We ran PBEsol+SOC on URh2Ga2 (Fmmm) and found that its density of states within about 0.4 eV of the Fermi energy is 1.364 states/eV per atom, its largest atomic spin magnetic moment is 1.610 μ_B and its maximum absolute m$_{orb}$ over all atomic sites is 2.756 μ_B. We ran HISS on KHBr$_{2}$ (R-3m, rhombohedral) and found that its m$_{e}$* is 0.44 mₑ. When SnSiO$_{4}$ (P312, trigonal) (+1.5% biaxial strain parallel to (0001)) is calculated with DFT (PBEsol), the average volume per atom is 19.9 Å3/atom. We ran DFT (PBEsol) on Ba$_{3}$AsClBr$_{2}$ (P4/mmm, tetragonal) (remark: without LO-TO splitting) and found that its highest-frequency Γ mode without LO–TO splitting is 125 cm⁻¹. When RbCrSe$_{2}$ (R-3m, rhombohedral) (udud magnetic order) is calculated with DFT-LDA, the largest atomic spin magnetic moment is 2.855 μ_B and the total energy with respect to the solution started from parallel spins is 73.71 meV per Cr atom. We ran DFT-LDA on ZrTiFe$_{2}$Ir$_{2}$Ga$_{2}$ (P-4m2, tetragonal) and found that its theoretical VBM–CBM gap is 0.00 eV. When HfTa$_{2}$W$_{8}$ (C2/m, monoclinic) (under uniaxial strain of +0.75% in the [001] direction) is calculated with PET-OMat-S (machine-learned potential), the E(ε) − E(0) is 0.764 meV per atom and the uniaxial normal stress (compression negative) is 1.884 GPa. When Mn$_{2}$FeAl$_{3}$ (P4/mmm, tetragonal) (-2% biaxial strain parallel to (001)) is calculated with PBEsol+DMFT, the maximum dynamically screened moment of a d shell in the paramagnetic state is 2.094 μ_B and the maximum equal-time d-shell moment is 2.652 μ_B. When Co$_{2}$VGeSi$_{2}$ (P4/mmm, tetragonal) is calculated with DFT (r2SCAN), the formation energy per atom is -0.16 eV/atom. We ran PBEsol+SOC on Rb$_{2}$KCrI$_{6}$ (P-3m1, trigonal) and found that its magnetization M is 0.30 μB/atom. We ran DFT (PBEsol) on KYIn$_{2}$Cl$_{6}$ (R3, rhombohedral) (under +4.5% shear between [1-100] and [0001]) (remark: doubtful: two programs disagree under PBEsol) and found that its m$_{e}$* is 1.59 mₑ. We ran DFT (r2SCAN) on Sr$_{2}$Bi$_{2}$S$_{7}$ (Imma, orthorhombic) (remark: doubtful: two programs disagree under PBEsol) and found that its a is 10.41 Å, its shortest S–neighbor distance in the first coordination shell is 2.472 Å and its maximum first-shell S–neighbour separation r$_{max}$ is 3.156 Å. When Ga4B3As7 (R3m) is calculated with DFT-LDA, the theoretical VBM–CBM gap is 0.31 eV. We ran MACE-MPA-0 (machine-learned potential) on Zn4STe3 (R3m) and found that its average volume per atom is 27.5 Å3/atom. We ran DFT (PBEsol) on Na2HgMnCl6 (R3) (spins alternating (0001) planes) and found that its largest atomic spin magnetic moment is 4.326 μ_B and its E − E$_{FM}$ (FM-initialized reference) is -23.48 meV per Mn atom. When MoNi$_{9}$As$_{2}$ (P4/mmm, tetragonal) (+3.6% biaxial strain parallel to (110)) is calculated with SevenNet-l3i5 (machine-learned potential), the E(ε) − E(0) is 23.18 meV per atom and the ⟨σ$_{∥}$⟩ (tension positive) is 8.521 GPa.